Simulation summary

We ran DFT-HSE06 on interstitial-type H defect near the boundary of non-crystalline HfO2 on non-crystalline In2O3 (5.4 Å into the amorphous HfO2 from interface 2, bonded to 1 O at charge +1, bonded to 2 Hf at charge -1) (remark: one site in one model; shallow levels aren't counted) and found that its stable defect charge from VBM to CBM of amorphous In2O3 is 1 e.